| formula | system | theory | remark | result |
|---|---|---|---|---|
| a-Ga2O3 | Ga atom (bonded to 4 O; 3.13 Å from the defect) at an O vacancy with one H 2.1 Å away (charge -1; as H on metal; the missing O was bonded to 3 Ga; the metals nearest to the vacant site are Ga at 1.4 Å, Ga at 1.6 Å, Ga at 2.2 Å, Ga at 3.2 Å and Ga at 3.6 Å) | HSE06 on r²SCAN geometries | such values missed their lab check; a learned potential made the glass; metals trap two of the electrons | ⁷¹Ga QCC (C_Q) 31.0 MHz |
| sodium interstitial close to the SiO2/Si3N4 interface | 1.6 Å into the amorphous SiO2 from interface 2, bonded to 3 O at charge +1, Fermi level at the VBM of amorphous Si3N4, against bcc Na | DFT-HSE06 | one site in one model; a hybrid's energy for a metal is a doubtful reference; not checked against measurements | formation energy of the +1 charge state -3.27 eV |